Compound  Symmetry  Case  Theory  Remark  Isotropic ²⁹Si hyperfine coupling a [MHz]  Axial ²⁹Si hyperfine coupling b (A∥ = a + 2b) [MHz]
diamond cubic Si  Fd-3m  substitutional Pt, charge -1, spin 1/2, about C1 symmetry, nucleus: Si with 4 Si at 2.35 to 2.36 Å, 5.97 Å from the atom with the most spin, mean of 2 alike  r²SCAN on HSE06 geometries  not the lowest state that a search found; the ground state is unsure; the isotropic part lacks core polarization  -36.7  -4.08